La2ScAlO6 [R-3, #148] was studied in SCAN, where its computed band-gap energy equals 4.99 eV.